Calculated properties

Compound	Symmetry	Theory	Result
K3LiNp2Te6	C2/m	r²SCAN+rVV10	net magnetic moment μ 0.00 μB/atom
BaNiSn2	Cmmm	r2SCAN meta-GGA	calculated fundamental gap including spin–orbit effects 0.00 eV
Zn5AgSc6	Cmmm, no. 65	r2SCAN meta-GGA	3d orbital population per Sc atom (occupied states) 2.1; occupied Sc 3d band centre relative to E_F -1.60 eV; 4d orbital population per Ag atom (occupied states) 9.7; occupied Ag 4d band centre relative to E_F -5.45 eV; 3d orbital population per Zn atom (occupied states) 9.9; occupied Zn 3d band centre relative to E_F -7.25 eV
NaIrS2O8	C2/m, no. 12	r²SCAN shifted to the HSE06 gap	RI (long-wavelength limit) 1.75; optical permittivity ε_opt 3.07; index of refraction at 589 nm 1.78; optical birefringence (λ → ∞) 0.027; optical birefringence at 589 nm 0.029; Abbe value 44
ThRb2TeO6	Fm-3m, no. 225	r2SCAN meta-GGA	electron effective mass 0.67 m0
Ga3In4Sr	P4/mmm, no. 123	r2SCAN meta-GGA	unscreened plasma frequency 5.32 eV; rms band velocity at the Fermi level 9.74 ×10⁵ m/s; figure of merit ρ_0λ 18.6 ×10⁻¹⁶ Ω m²; minimum plasma frequency 3.14 eV; max. plasma freq. 6.12 eV; product of bulk resistivity and mean free path (ρ_0λ) along the optimal axis 14.6 ×10⁻¹⁶ Ω m²
InCsCl4	I4_1/a, no. 88	r²SCAN+rVV10	E_hull 64 meV atom⁻¹; atomization energy per atom 3.22 eV/atom; density 3.12 g/cm^3
ZnAu3Ca2Si4	P-4m2, no. 115	r2SCAN meta-GGA	perceptual lightness L* 73; colour parameter a* 2; b* -3; metric chroma C*_ab 4
Zr2MnNaF11	C2/m, no. 12	r²SCAN+U	maximum spin moment within an atomic sphere 4.28 μB
YCsP2Se4S3	C2, no. 5	r²SCAN+rVV10	E_hull 41 meV atom⁻¹; atomization energy per atom 3.86 eV/atom; density 3.66 g/cm^3
VAg2RbS4	Ama2, no. 40	HSE06 hybrid DFT	calculated direct band gap 2.00 eV; calculated fundamental gap including spin–orbit effects 1.89 eV
V2CrTe3Se	Cm, no. 8	r2SCAN meta-GGA	ΔH_f -0.64 eV/atom
CaEuCr2O6	Pmn21	r²SCAN+U	volume 10.8 Å³ per atom
Ac3Cu2CmO8	P4mm, no. 99	r2SCAN meta-GGA	volume 15.1 Å³ per atom
ordered CaGe0.5Si0.5N2	I-4, no. 82	r2SCAN meta-GGA	shear elastic modulus 71.0 GPa; modulus of elasticity in tension 182 GPa; Poisson's ratio 0.28; density 3.92 g/cm^3; bulk modulus 124 GPa; elastic anisotropy (universal index) 2.3
PtPd2BaAs2	I4/mmm, no. 139	r2SCAN meta-GGA	volume 23.3 Å³ per atom